Computed values

Fd$\bar{3}$m LuRh$_2$(110) grown on Pm$\bar{3}$m YZn(110) | r²SCAN+rVV10 | work of separation W$_{sep}$: 3.54 J m⁻² | minimum interfacial distance: 2.42 Å | work function of LuRh$_2$ minus that of YZn: 0.45 eV
Fm$\bar{3}$m ScSb(100) grown on I$\bar{4}$2d AgGaSe$_2$(110) | r²SCAN+rVV10 (remark: this method failed a lab check: work of separation) | work of separation W$_{sep}$: 0.76 J m⁻²
P$\bar{3}$m1 PtSe$_2$(0001)/R$\bar{3}$c Al$_2$O$_3$(0001) | r²SCAN+rVV10 with HSE06 band edges (remark: this method failed a lab check: a barrier's change between two metals on one substrate) | n-type Schottky barrier: 5.99 eV | p-type Schottky barrier: 2.21 eV
Im$\bar{3}$m Ta(110) grown on Pnma ZrGe(001) | r²SCAN+rVV10 | work of separation W$_{sep}$: 3.72 J m⁻² | minimum interfacial distance: 2.61 Å | work function of Ta minus that of ZrGe: 1.24 eV
P$\bar{3}$m1 Ta$_2$C(0001) grown on F$\bar{4}$3m NiMnSb(111) | r²SCAN+rVV10 | work of separation W$_{sep}$: 3.76 J m⁻² | minimum interfacial distance: 2.46 Å | work function of Ta$_2$C minus that of NiMnSb: 1.22 eV
P6/mmm VB$_2$(10$\bar{1}$2) grown on P4$_2$/mnm NiF$_2$(100) | r²SCAN+rVV10 (remark: this method failed a lab check: work of separation) | work of separation W$_{sep}$: 1.31 J m⁻²
Cu$_3$Au(111) in contact with SrF$_2$(111) | r²SCAN+rVV10 (remark: this method failed a lab check: a work of adhesion's change between two substrates) | work of separation W$_{sep}$: 0.45 J m⁻² | metal–substrate work of adhesion W$_a$ (not exceeding 2σ_metal): 0.45 J m⁻² | contact angle (CA): 136 degrees
P6/mmm YSi$_2$(11$\bar{2}$0)/Pbam Pb$_3$O$_4$(110) | r²SCAN+rVV10 with HSE06 band edges (remark: this method failed a lab check: a barrier's change between two metals on one substrate) | n-type Schottky barrier: 0.52 eV | p-type Schottky barrier: 1.22 eV
Cmce Ba$_2$PdF$_6$(100) grown on F$\bar{4}$3m HfPdSn(100) | r²SCAN+rVV10 | work of separation W$_{sep}$: 1.87 J m⁻² | minimum interfacial distance: 2.04 Å | interfacial dipole shift: 0.44 eV
I-42m Cu2CdSnS4(001) on P-4m2 AlInP2(001) [zincblende (100)] | r²SCAN+rVV10 | work of separation W$_{sep}$: 1.45 J m⁻² | minimum interfacial distance: 2.24 Å | interfacial dipole shift: -0.31 eV
Si$_{0.8}$In$_{0.2}$O$_{1.9}$–4H-SiC interface | r²SCAN with hybrid band edges (remark: a learned potential made the glass) | valence band lineup (4H-SiC measured from Si$_{0.8}$In$_{0.2}$O$_{1.9}$): 3.006 eV
Pmmn RuB$_2$(100)/Fm$\bar{3}$m Mg$_2$Ge(111) | r²SCAN+rVV10 with HSE06 band edges (remark: this method failed a lab check: a barrier's change between two metals on one substrate) | n-type Schottky barrier: -0.29 eV | p-type Schottky barrier: 0.71 eV
CdZnTe$_2$(110)–Zr$_3$Au interface | r²SCAN | specific interfacial energy: 0.15 J m⁻²
BiGaO$_3$/PbHf$_{0.5}$Ge$_{0.5}$O$_3$ heterojunction grown on PbHf$_{0.5}$Ge$_{0.5}$O$_3$(001) | a dielectric-dependent hybrid + spin-orbit coupling (remark: this method failed a lab check: barrier for electrons) | conduction band lineup (PbHf$_{0.5}$Ge$_{0.5}$O$_3$ measured from BiGaO$_3$): 0.365 eV
P-3m1 PtTe2(0001) on Pm-3m FeNi3(110) | r²SCAN+rVV10 | work of separation W$_{sep}$: 2.11 J m⁻² | minimum interfacial distance: 2.48 Å | work function of PtTe$_2$ minus that of FeNi$_3$: 0.04 eV
Ta(110) in contact with rutile-structured GeO$_2$(101) | r²SCAN+rVV10 (remark: this method failed its lab check) | work of separation W$_{sep}$: 3.54 J m⁻² | metal–substrate work of adhesion W$_a$ (not exceeding 2σ_metal): 3.54 J m⁻² | contact angle (CA): 76 degrees
Pm$\bar{3}$m HoMg(111) grown on Fd$\bar{3}$m Ge(111) | r²SCAN+rVV10 | minimum interfacial distance: 2.66 Å | interfacial dipole shift: -1.91 eV
monolayer PtS$_2$/In(101) interface | r²SCAN+rVV10 | unrelaxed separation energy per unit area: 0.566 J m⁻² | interface distance d: 2.827 Å | work function Φ of the contact: 3.902 eV | vacuum level shift on adding the 2D layer: 1.023 eV
GaSb/In$_{0.3125}$Ga$_{0.6875}$As$_{0.3125}$Sb$_{0.6875}$ heterojunction grown on GaSb(001) | HSE06 + spin-orbit coupling | valence band lineup (GaSb measured from In$_{0.3125}$Ga$_{0.6875}$As$_{0.3125}$Sb$_{0.6875}$): 0.099 eV | computed band gap E$_g$ of GaSb: 0.589 eV
Al$_{0.7}$Be$_{0.3}$O$_{1.16}$N$_{0.13}$–GaN interface | dielectric-dependent PBE0 (remark: a learned potential made the glass) | computed E$_g$ of the dielectric: 6.455 eV
Fd$\bar{3}$m Ge(110)/P$\bar{4}$m2 InGaP$_2$(100) [zincblende (110)] junction, fit 3 | HSE (remark: this method missed its lab check) | valence band lineup (Ge measured from InGaP$_2$): 0.92 eV | conduction band lineup (Ge measured from InGaP$_2$): -0.16 eV
GaAs0.4375Sb0.5625/In0.6875Al0.3125As on InP(110) | HSE06 + spin-orbit coupling | conduction band lineup (In$_{0.6875}$Al$_{0.3125}$As measured from GaAs$_{0.4375}$Sb$_{0.5625}$): -0.205 eV | valence band lineup (GaAs$_{0.4375}$Sb$_{0.5625}$ measured from In$_{0.6875}$Al$_{0.3125}$As): 0.534 eV | computed band gap E$_g$ of GaAs$_{0.4375}$Sb$_{0.5625}$: 0.695 eV | computed band gap E$_g$ of In$_{0.6875}$Al$_{0.3125}$As: 1.024 eV
Pcca BiGaO$_3$(001) grown on P3$_1$21 GeO$_2$(10$\bar{1}$0) | r²SCAN+rVV10 | minimum interfacial distance: 1.74 Å
ScO$_{1.29}$N$_{0.14}$–4H-SiC interface | r²SCAN with hybrid band edges (remark: a learned potential made the glass; this method failed a lab check: barrier for electrons) | conduction band lineup (ScO1.29N0.14 measured from 4H-SiC): 0.422 eV